First-principles data

## Sc5Ru4In in P4/mmm, No. 123, (1 0 1) facet, 9.4 Å thick film
PBEsol+DMFT results
largest persistent d-electron local moment in the paramagnet: 0.238 μ_B
maximum equal-time d-shell moment: 1.479 μ_B
quasi-particle mass in units of the bare band mass: 1.111

## Ba2AlNbO6 in P4/mmm, No. 123, neutral native Al interstitial, 30 atoms per supercell
PBEsol+DMFT results
largest persistent d-electron local moment in the paramagnet: 0.534 μ_B
maximum equal-time d-shell moment: 1.529 μ_B

## ScCo2Sn in P4/mmm, No. 123
PBEsol+DMFT results
largest persistent d-electron local moment in the paramagnet: 0.327 μ_B
maximum equal-time d-shell moment: 1.407 μ_B

## CoPt2Pd2 in I4/mmm, No. 139, (1 1 0) facet, 3.8 Å thick film
PBEsol+DMFT results
largest persistent d-electron local moment in the paramagnet: 1.873 μ_B
maximum equal-time d-shell moment: 2.030 μ_B

## Al4CO4 in Cmc21, Nb substituting for Al (site 3 of 3), 12.5% Nb
PBEsol+DMFT results
largest persistent d-electron local moment in the paramagnet: 1.748 μ_B
maximum equal-time d-shell moment: 2.125 μ_B

## NbVI6 in P-31m, No. 162
PBEsol+DMFT results
largest persistent d-electron local moment in the paramagnet: 2.853 μ_B
maximum equal-time d-shell moment: 3.050 μ_B

## Mn5Fe3Co4Si4 in P-43m, No. 215
PBEsol+DMFT results
largest persistent d-electron local moment in the paramagnet: 2.903 μ_B
maximum equal-time d-shell moment: 3.195 μ_B

## CrWN2 in Cm, No. 8, Mn-for-Cr substitution, substituted fraction x = 1/8
PBEsol+DMFT results
largest persistent d-electron local moment in the paramagnet: 4.266 μ_B
maximum equal-time d-shell moment: 4.364 μ_B

## FeSi2 in P42/mnm
PBEsol+DMFT results
largest persistent d-electron local moment in the paramagnet: 0.027 μ_B
maximum equal-time d-shell moment: 1.548 μ_B

## Ta2NbGe2 in P4/mbm, No. 127, (1 0 0) facet, 3.4 Å thick film
PBEsol+DMFT results
largest persistent d-electron local moment in the paramagnet: 0.453 μ_B
maximum equal-time d-shell moment: 1.795 μ_B
quasi-particle mass in units of the bare band mass: 1.181

## NiGe in P4/nmm, No. 129, (0 0 1) facet, 19.2 Å thick film
PBEsol+DMFT results
largest persistent d-electron local moment in the paramagnet: 0.051 μ_B
maximum equal-time d-shell moment: 0.989 μ_B
quasi-particle mass in units of the bare band mass: 1.150

## RuCo8 in I4/mmm, No. 139
PBEsol+DMFT results
largest persistent d-electron local moment in the paramagnet: 0.550 μ_B
maximum equal-time d-shell moment: 1.573 μ_B
quasi-particle mass in units of the bare band mass: 1.905